Compound, Case, Theory, Remark, Result
"V_O defect in the interface region of a-SiO2 on a-InGaZnO4, interface model 2", "5.7 Å into the amorphous SiO2 from interface 1, at a site bonded to 2 Si", DFT-HSE06, one site in one model; a metastable level; this method missed its lab check, "Et − Ev (+1/0), a-InGaZnO4 0.37 eV; E_CBM(a-InGaZnO4) − ε(+1/0) 2.26 eV; Et − Ev (+1/0), a-SiO2 1.53 eV; E_CBM(a-SiO2) − ε(+1/0) 5.95 eV"
oxygen interstitial close to the amorphous Al2O3/amorphous InGaZnO4 interface, "1.5 Å into the amorphous InGaZnO4 from interface 1, bonded to 1 O at charge +2, bonded to 1 Al + 1 Ga at charge -2", DFT-r2SCAN, one site in one model; the glass itself may hold the carrier; includes a wider rearrangement of the stack; not converged with the cell's size; the same calculation in HSE06 missed its lab check, "Et − Ev (+2/+1), a-InGaZnO4 0.11 eV"